First-principles data

B82-AlZr2 (P6_3/mmc) by DFT-PBEsol => shear modulus G 57 GPa, E 146 GPa
(102) SeTe2Zr surface (P2_1/m) by r2SCAN+D4 => vacuum work function 4.64 eV
hafnium chloride (HfCl) (P4/nmm), (001) face by r2SCAN+D4 => vacuum work function 4.19 eV
lithium tungsten nitride (LiWN2) (P6_3/mmc) by DFT-PBEsol => bulk modulus B 177 GPa
SeSi (Cmc2_1) by r2SCAN+rVV10 => formation energy -0.33 eV atom⁻¹
nickel chromium tungsten oxide (Ni2CrWO8) (Amm2), gap: HSE06 by r2SCAN with the gap of HSE06, with independent particles => absorber thickness for OD = 3 at λ = 193 nm 92 nm, thin-film refractive index (n) at λ = 193 nm 2.22, k (film, λ = 193 nm) 1.13
La-Pd-Cd compound LaPd2Cd3 (P6/mmm) by DFT-r2SCAN => formation energy -0.53 eV atom⁻¹
beryllium cobalt sulfide (Be3CoS4) (P-43m), temperature: 300 by Boltzmann equation in r2SCAN (remark: without scattering by spins) => Tr(κL)/3 at room temperature from DFT (r2SCAN) and the Boltzmann transport equation 54.06 W m⁻¹ K⁻¹, lattice thermal conductivity along the least conductive direction at room temperature (r2SCAN) 54.1 W m⁻¹ K⁻¹, lattice thermal conductivity anisotropy ratio κ_max/κ_min at room temperature (BTE, r2SCAN) 1.00